First-principles data

When Ag$_\text{i}$ in alpha-alumina (in the lowest-energy configuration along its migration path) is calculated with DFT (PBEsol) (remark: a rival form or path lies close; not checked against measurements), the algebraically smallest eigenvalue of P$_{ij}$, the elastic dipole tensor, in the +1 charge state with E$_F$ at the valence-band edge (positive if the crystal expands) is 24.8 eV, the P$_2$ (principal elastic dipole components ordered P$_1$ ≤ P$_2$ ≤ P$_3$, positive = expansive), q = +1, E$_F$ = E$_{VBM}$ is 28.0 eV and the largest eigenvalue of the defect force-dipole tensor at charge +1, with the Fermi level at the valence band edge (positive when the defect expands the lattice) is 45.9 eV.

We ran HSE06 hybrid DFT on the (C$_\text{O}$ + F$_\text{O}$) complex in m-hafnium oxide (charge-state-specific ground-state geometry) (remark: the pair may not be bound; the supercell may bias an open shell's anisotropy; not checked against measurements) and found that its algebraically smallest eigenvalue of P$_{ij}$, the elastic dipole tensor, in the +4 charge state with E$_F$ at the valence-band edge (positive if the crystal expands) is -5.3 eV, its P$_2$ (principal elastic dipole components ordered P$_1$ ≤ P$_2$ ≤ P$_3$, positive = expansive), q = +4, E$_F$ = E$_{VBM}$ is 6.7 eV and its largest eigenvalue of the defect force-dipole tensor at charge +4, with the Fermi level at the valence band edge (positive when the defect expands the lattice) is 13.1 eV.

We ran r2SCAN meta-GGA on Na$_\text{Ca}$ in cubic calcium fluoride (charge-state-specific ground-state geometry) (remark: the supercell may bias an open shell's anisotropy; not checked against measurements) and found that its minimum principal component of the elastic dipole tensor for q = 0 (positive = expansive) is -1.8 eV, its median of the three elastic dipole tensor eigenvalues for the defect with charge 0 (positive when the crystal tends to expand) is 2.9 eV and its elastic dipole tensor, max. principal value (q = 0, > 0 for expansion) is 3.3 eV.

When the (V$_\text{Ga}$ + V$_\text{O}$) complex in IGZO (space group P2/m) (chemically ordered cations, lowest-energy relaxed structure in each charge state) is calculated with HSEsol (remark: the supercell may bias an open shell's anisotropy; not checked against measurements), the minimum principal component of the elastic dipole tensor for q = 0 (positive = expansive) is 0.8 eV, the median of the three elastic dipole tensor eigenvalues for the defect with charge 0 (positive when the crystal tends to expand) is 5.6 eV and the elastic dipole tensor, max. principal value (q = 0, > 0 for expansion) is 7.2 eV.

We ran HSE06 hybrid DFT on the (B$_\text{Si}$ + P$_\text{Si}$) complex in β-silicon nitride (charge-state-specific ground-state geometry) (remark: the pair may not be bound; not checked against measurements) and found that its algebraically smallest eigenvalue of P$_{ij}$, the elastic dipole tensor, in the -2 charge state with E$_F$ at the valence-band edge (positive if the crystal expands) is -15.8 eV, its P$_2$ (principal elastic dipole components ordered P$_1$ ≤ P$_2$ ≤ P$_3$, positive = expansive), q = -2, E$_F$ = E$_{VBM}$ is -6.0 eV and its largest eigenvalue of the defect force-dipole tensor at charge -2, with the Fermi level at the valence band edge (positive when the defect expands the lattice) is -2.0 eV.

When the (Cl$_\text{O}$ + F$_\text{O}$) complex in monoclinic zirconia (space group P2$_1$/c) (charge-state-specific ground-state geometry) is calculated with HSE06 hybrid DFT (remark: not checked against measurements), the algebraically smallest eigenvalue of P$_{ij}$, the elastic dipole tensor, in the +2 charge state with E$_F$ at the valence-band edge (positive if the crystal expands) is 0.1 eV, the P$_2$ (principal elastic dipole components ordered P$_1$ ≤ P$_2$ ≤ P$_3$, positive = expansive), q = +2, E$_F$ = E$_{VBM}$ is 8.7 eV and the largest eigenvalue of the defect force-dipole tensor at charge +2, with the Fermi level at the valence band edge (positive when the defect expands the lattice) is 22.0 eV.

When P$_\text{C}$ in 4H-silicon carbide (space group P6$_3$mc) (charge-state-specific ground-state geometry) is calculated with DD-r²SCAN (remark: not checked against measurements), the algebraically smallest eigenvalue of P$_{ij}$, the elastic dipole tensor, in the +1 charge state with E$_F$ at the valence-band edge (positive if the crystal expands) is 14.1 eV, the P$_2$ (principal elastic dipole components ordered P$_1$ ≤ P$_2$ ≤ P$_3$, positive = expansive), q = +1, E$_F$ = E$_{VBM}$ is 18.4 eV and the largest eigenvalue of the defect force-dipole tensor at charge +1, with the Fermi level at the valence band edge (positive when the defect expands the lattice) is 18.4 eV.

We ran DD-r²SCAN on C on O's site in hexagonal La2O3 (space group P-3m1) (in its lowest form at each charge) (remark: the supercell may bias an open shell's anisotropy; not checked against measurements) and found that its minimum principal component of the elastic dipole tensor for q = 0 (positive = expansive) is 4.6 eV, its median of the three elastic dipole tensor eigenvalues for the defect with charge 0 (positive when the crystal tends to expand) is 5.6 eV and its elastic dipole tensor, max. principal value (q = 0, > 0 for expansion) is 8.1 eV.

When Cl$_\text{C}$ in diamond (carbon) (charge-state-specific ground-state geometry) is calculated with r2SCAN meta-GGA (remark: the spin is unsure), the algebraically smallest eigenvalue of P$_{ij}$, the elastic dipole tensor, in the +1 charge state with E$_F$ at the valence-band edge (positive if the crystal expands) is 22.1 eV, the P$_2$ (principal elastic dipole components ordered P$_1$ ≤ P$_2$ ≤ P$_3$, positive = expansive), q = +1, E$_F$ = E$_{VBM}$ is 37.1 eV and the largest eigenvalue of the defect force-dipole tensor at charge +1, with the Fermi level at the valence band edge (positive when the defect expands the lattice) is 37.3 eV.

When the (B$_\text{Si}$ + H$_\text{i}$) complex in zircon-type hafnium silicate (charge-state-specific ground-state geometry) is calculated with r2SCAN meta-GGA (remark: the supercell may bias an open shell's anisotropy; not checked against measurements), the algebraically smallest eigenvalue of P$_{ij}$, the elastic dipole tensor, in the +1 charge state with E$_F$ at the valence-band edge (positive if the crystal expands) is -12.2 eV, the P$_2$ (principal elastic dipole components ordered P$_1$ ≤ P$_2$ ≤ P$_3$, positive = expansive), q = +1, E$_F$ = E$_{VBM}$ is -8.2 eV and the largest eigenvalue of the defect force-dipole tensor at charge +1, with the Fermi level at the valence band edge (positive when the defect expands the lattice) is -0.9 eV.

When Cu$_\text{Ga}$ in gallium phosphide (charge-state-specific ground-state geometry) is calculated with DD-r²SCAN (remark: not checked against measurements), the algebraically smallest eigenvalue of P$_{ij}$, the elastic dipole tensor, in the -1 charge state with E$_F$ at the valence-band edge (positive if the crystal expands) is -6.4 eV, the P$_2$ (principal elastic dipole components ordered P$_1$ ≤ P$_2$ ≤ P$_3$, positive = expansive), q = -1, E$_F$ = E$_{VBM}$ is -1.2 eV and the largest eigenvalue of the defect force-dipole tensor at charge -1, with the Fermi level at the valence band edge (positive when the defect expands the lattice) is -1.2 eV.

When V$_\text{O}$ in wurtzite beryllium oxide (charge-state-specific ground-state geometry) is calculated with DD-r²SCAN (remark: not checked against measurements), the algebraically smallest eigenvalue of P$_{ij}$, the elastic dipole tensor, in the +1 charge state with E$_F$ at the valence-band edge (positive if the crystal expands) is 0.5 eV, the P$_2$ (principal elastic dipole components ordered P$_1$ ≤ P$_2$ ≤ P$_3$, positive = expansive), q = +1, E$_F$ = E$_{VBM}$ is 0.5 eV and the largest eigenvalue of the defect force-dipole tensor at charge +1, with the Fermi level at the valence band edge (positive when the defect expands the lattice) is 6.3 eV.

We ran HSE06 hybrid DFT on the (V$_\text{Ga}$ + V$_\text{N}$) complex in gallium nitride (charge-state-specific ground-state geometry) (remark: not checked against measurements) and found that its algebraically smallest eigenvalue of P$_{ij}$, the elastic dipole tensor, in the -2 charge state with E$_F$ at the valence-band edge (positive if the crystal expands) is -4.6 eV, its P$_2$ (principal elastic dipole components ordered P$_1$ ≤ P$_2$ ≤ P$_3$, positive = expansive), q = -2, E$_F$ = E$_{VBM}$ is -4.6 eV and its largest eigenvalue of the defect force-dipole tensor at charge -2, with the Fermi level at the valence band edge (positive when the defect expands the lattice) is 2.5 eV.

We ran r2SCAN meta-GGA on Ti$_\text{Ge}$ in tetragonal germanium dioxide (charge-state-specific ground-state geometry) (remark: not checked against measurements) and found that its minimum principal component of the elastic dipole tensor for q = 0 (positive = expansive) is 4.2 eV, its median of the three elastic dipole tensor eigenvalues for the defect with charge 0 (positive when the crystal tends to expand) is 5.8 eV and its elastic dipole tensor, max. principal value (q = 0, > 0 for expansion) is 6.8 eV.

We ran r2SCAN meta-GGA on the (Ge$_\text{Al}$ + Si$_\text{Al}$) complex in aluminum nitride (charge-state-specific ground-state geometry) (remark: not checked against measurements) and found that its minimum principal component of the elastic dipole tensor for q = 0 (positive = expansive) is 1.0 eV, its median of the three elastic dipole tensor eigenvalues for the defect with charge 0 (positive when the crystal tends to expand) is 1.6 eV and its elastic dipole tensor, max. principal value (q = 0, > 0 for expansion) is 16.1 eV.

When C on Si's site next to F on O's site in alpha-quartz SiO2 (space group P3221) (in its lowest form at each charge) is calculated with r2SCAN meta-GGA (remark: not checked against measurements), the algebraically smallest eigenvalue of P$_{ij}$, the elastic dipole tensor, in the +1 charge state with E$_F$ at the valence-band edge (positive if the crystal expands) is -7.1 eV, the P$_2$ (principal elastic dipole components ordered P$_1$ ≤ P$_2$ ≤ P$_3$, positive = expansive), q = +1, E$_F$ = E$_{VBM}$ is -5.8 eV and the largest eigenvalue of the defect force-dipole tensor at charge +1, with the Fermi level at the valence band edge (positive when the defect expands the lattice) is 1.7 eV.

When Ni$_\text{Ga}$ in β-gallium oxide (charge-state-specific ground-state geometry) is calculated with HSE06 hybrid DFT (remark: the supercell may bias an open shell's anisotropy; not checked against measurements), the minimum principal component of the elastic dipole tensor for q = 0 (positive = expansive) is -4.7 eV, the median of the three elastic dipole tensor eigenvalues for the defect with charge 0 (positive when the crystal tends to expand) is -3.7 eV and the elastic dipole tensor, max. principal value (q = 0, > 0 for expansion) is 0.9 eV.

When Pt$_\text{Si}$ in silicon (charge-state-specific ground-state geometry) is calculated with HSE06 hybrid DFT (remark: the spin is unsure), the minimum principal component of the elastic dipole tensor for q = 0 (positive = expansive) is -6.3 eV, the median of the three elastic dipole tensor eigenvalues for the defect with charge 0 (positive when the crystal tends to expand) is -6.0 eV and the elastic dipole tensor, max. principal value (q = 0, > 0 for expansion) is 8.4 eV.

When the (Al$_\text{Zr}$ + H$_\text{i}$) complex in ordered Hf$_{0.5}$Zr$_{0.5}$O$_2$ (space group Pc) (ordered alloy, ground-state structure in each charge state) is calculated with r2SCAN meta-GGA (remark: not checked against measurements), the algebraically smallest eigenvalue of P$_{ij}$, the elastic dipole tensor, in the -2 charge state with E$_F$ at the valence-band edge (positive if the crystal expands) is -4.8 eV, the P$_2$ (principal elastic dipole components ordered P$_1$ ≤ P$_2$ ≤ P$_3$, positive = expansive), q = -2, E$_F$ = E$_{VBM}$ is -2.2 eV and the largest eigenvalue of the defect force-dipole tensor at charge -2, with the Fermi level at the valence band edge (positive when the defect expands the lattice) is 11.4 eV.

We ran HSE06 hybrid DFT on the (B$_\text{Ge}$ + Sb$_\text{Si}$) complex in zincblende Si$_{0.5}$Ge$_{0.5}$ (space group F$\bar{4}$3m) (ordered alloy, ground-state structure in each charge state) (remark: not checked against measurements) and found that its minimum principal component of the elastic dipole tensor for q = 0 (positive = expansive) is -5.3 eV, its median of the three elastic dipole tensor eigenvalues for the defect with charge 0 (positive when the crystal tends to expand) is -5.3 eV and its elastic dipole tensor, max. principal value (q = 0, > 0 for expansion) is -3.5 eV.

When Y on In's site next to a vacancy of In in bixbyite In2O3 (space group Ia-3) (in the lowest form on its migration path) is calculated with DFT (PBEsol) (remark: a rival form or path lies close; not checked against measurements), the algebraically smallest eigenvalue of P$_{ij}$, the elastic dipole tensor, in the -3 charge state with E$_F$ at the valence-band edge (positive if the crystal expands) is 9.0 eV, the P$_2$ (principal elastic dipole components ordered P$_1$ ≤ P$_2$ ≤ P$_3$, positive = expansive), q = -3, E$_F$ = E$_{VBM}$ is 11.4 eV and the largest eigenvalue of the defect force-dipole tensor at charge -3, with the Fermi level at the valence band edge (positive when the defect expands the lattice) is 15.5 eV.

We ran DD-r²SCAN on the (Al$_\text{Sn}$ + F$_\text{O}$) complex in rutile tin dioxide (charge-state-specific ground-state geometry) (remark: the supercell may bias an open shell's anisotropy; not checked against measurements) and found that its algebraically smallest eigenvalue of P$_{ij}$, the elastic dipole tensor, in the +1 charge state with E$_F$ at the valence-band edge (positive if the crystal expands) is -17.9 eV, its P$_2$ (principal elastic dipole components ordered P$_1$ ≤ P$_2$ ≤ P$_3$, positive = expansive), q = +1, E$_F$ = E$_{VBM}$ is -10.8 eV and its largest eigenvalue of the defect force-dipole tensor at charge +1, with the Fermi level at the valence band edge (positive when the defect expands the lattice) is 2.8 eV.

When Ga$_\text{Ni}$ in B31 nickel monosilicide is calculated with DFT (PBEsol) (remark: not checked against measurements), the lowest principal elastic dipole moment (positive sign: defect expands the lattice) is 5.7 eV, the intermediate principal elastic dipole component (sign convention: positive = expansive) is 9.7 eV and the maximum eigenvalue of the elastic dipole tensor P$_{ij}$ (positive = expansive) is 11.9 eV.

We ran r2SCAN meta-GGA on a vacancy of In next to a vacancy of P in zinc-blende InP (space group F-43m) (in its lowest form at each charge) and found that its algebraically smallest eigenvalue of P$_{ij}$, the elastic dipole tensor, in the +1 charge state with E$_F$ at the valence-band edge (positive if the crystal expands) is -0.8 eV, its P$_2$ (principal elastic dipole components ordered P$_1$ ≤ P$_2$ ≤ P$_3$, positive = expansive), q = +1, E$_F$ = E$_{VBM}$ is 1.3 eV and its largest eigenvalue of the defect force-dipole tensor at charge +1, with the Fermi level at the valence band edge (positive when the defect expands the lattice) is 3.5 eV.